Simulation summary

Q: What does detailed balance with unit sticking on optB88-vdW//rev-vdW-DF2 give for BHF$_2$/Ru(0001) (remark: the same calculation in rev-vdW-DF2 missed its lab check on binding energies)?
A: The log₁₀ of the desorption rate coefficient in s⁻¹ at 200 °C is 6.3, the log₁₀ of the desorption rate coefficient in s⁻¹ at 300 °C is 7.9 and the log₁₀ of the desorption rate coefficient in s⁻¹ at 400 °C is 9.0.

Q: What does detailed balance with unit sticking on r2SCAN+rVV10//rev-vdW-DF2 give for CHCOH/Ir(211) (remark: the same calculation in rev-vdW-DF2 missed its lab check on binding energies)?
A: The log₁₀ of the desorption rate coefficient in s⁻¹ at 200 °C is -29.1, the log₁₀ of the desorption rate coefficient in s⁻¹ at 300 °C is -20.8 and the log₁₀ of the desorption rate coefficient in s⁻¹ at 400 °C is -15.0.

Task: estimate the detailed balance with unit sticking on RPBE//rev-vdW-DF2 result for CHCCHCHCHO/Mo(110) (remark: the same calculation in rev-vdW-DF2 missed its lab check on binding energies).
Answer: log₁₀ of the desorption rate coefficient in s⁻¹ at 200 °C -26.3, log₁₀ of the desorption rate coefficient in s⁻¹ at 300 °C -18.1 and log₁₀ of the desorption rate coefficient in s⁻¹ at 400 °C -12.4

Q: What does detailed balance with unit sticking on rev-vdW-DF2 give for Ti(CH$_3$)Cl$_3$ on N/Ti-terminated TiN(100) (remark: this method missed its lab check on binding energies)?
A: The log₁₀ of the desorption rate coefficient in s⁻¹ at 200 °C is -16.8, the log₁₀ of the desorption rate coefficient in s⁻¹ at 300 °C is -10.6 and the log₁₀ of the desorption rate coefficient in s⁻¹ at 400 °C is -6.3.

Task: estimate the detailed balance with unit sticking on RPBE//rev-vdW-DF2 result for adsorbed atomic Cl on Si-terminated NiSi$_2$(111) (remark: the same calculation in rev-vdW-DF2 missed its lab check on binding energies).
Answer: log₁₀ of the desorption rate coefficient in s⁻¹ at 200 °C -19.7, log₁₀ of the desorption rate coefficient in s⁻¹ at 300 °C -13.8 and log₁₀ of the desorption rate coefficient in s⁻¹ at 400 °C -9.7

Task: estimate the detailed balance with unit sticking on rev-vdW-DF2 result for Co(EtCp)2 adsorbed on Si-terminated CoSi2(111) (remark: this method missed its lab check on binding energies).
Answer: log₁₀ of the desorption rate coefficient in s⁻¹ at 200 °C 1.0, log₁₀ of the desorption rate coefficient in s⁻¹ at 300 °C 4.1 and log₁₀ of the desorption rate coefficient in s⁻¹ at 400 °C 6.3

Q: What does detailed balance with unit sticking on rev-vdW-DF2 give for Al(CH$_3$)$_2$Cl on Al-terminated γ-TiAl(110) (remark: this method missed its lab check on binding energies)?
A: The log₁₀ of the desorption rate coefficient in s⁻¹ at 200 °C is 4.7, the log₁₀ of the desorption rate coefficient in s⁻¹ at 300 °C is 7.0 and the log₁₀ of the desorption rate coefficient in s⁻¹ at 400 °C is 8.5.

Task: estimate the detailed balance with unit sticking on r2SCAN+rVV10//rev-vdW-DF2 result for adsorbed PtI$_2$ on the Si-terminated (011) facet of PtSi (axes chosen so that b < a < c) (remark: the same calculation in rev-vdW-DF2 missed its lab check on binding energies).
Answer: log₁₀ of the desorption rate coefficient in s⁻¹ at 200 °C -35.5, log₁₀ of the desorption rate coefficient in s⁻¹ at 300 °C -26.4 and log₁₀ of the desorption rate coefficient in s⁻¹ at 400 °C -20.0